Calculated properties

pristine Rh(111), ordered monolayer of the phosphonic acid C2H7O3P (R-PO(OH)2 → RPO3H* + ½ H2, R = ethyl), 4.6 × 10¹⁴ molecules/cm², 2 per cell | rev-vdW-DF2 (remark: this kind of calculation missed its lab check; such changes were mostly too negative) | work function difference (coated minus uncoated): -2.41 eV